DFT results

Ta4Sr2CaBa5O18 in P-6, no. 174 | PBEsol (remark: doubtful) | hole conductivity effective mass (directional harmonic mean) 6.611 mₑ
AlIn2P2As in Cm, no. 8 | r²SCAN+D4 | hole conductivity effective mass (directional harmonic mean) 0.215 mₑ
Cd5OTe4 in I-4m2, no. 119 | PBEsol | hole conductivity effective mass (directional harmonic mean) 0.692 mₑ | Hill-averaged shear modulus G_H 11.58 GPa | E_Hill 32.17 GPa | C11 75.53 GPa | C12 39.45 GPa
Na2AlGaS3Te in P1 | r²SCAN (remark: doubtful) | hole conductivity effective mass (directional harmonic mean) 0.711 mₑ
HfSi3C4 in Amm2, no. 38 | GFN1-xTB (tight binding) (remark: doubtful) | hole conductivity effective mass (directional harmonic mean) 2.494 mₑ
AuC2N3 in Cmcm, no. 63 | MS1 (remark: doubtful) | hole conductivity effective mass (directional harmonic mean) 0.621 mₑ
Al2AsSb in R3m, no. 160 | MVS | hole conductivity effective mass (directional harmonic mean) 0.273 mₑ
Rb3TaTeSePo2 in Cm | MVS | hole conductivity effective mass (directional harmonic mean) 0.834 mₑ
Zn2AgCuRb2Se4 in C2/m, no. 12 | LDA (remark: doubtful) | hole conductivity effective mass (directional harmonic mean) 0.802 mₑ
Ni2GeO6 in C2/m, no. 12 | r²SCAN+rVV10 | hole conductivity effective mass (directional harmonic mean) 2.556 mₑ
Al3BN2P2 in P-4m2 | TASK | hole conductivity effective mass (directional harmonic mean) 0.429 mₑ
V2SrBaO7 in C2, no. 5 | vdW-DF2 | hole conductivity effective mass (directional harmonic mean) 3.336 mₑ | highest phonon frequency at q = 0 for the cell used in the calculation 849.9 cm-1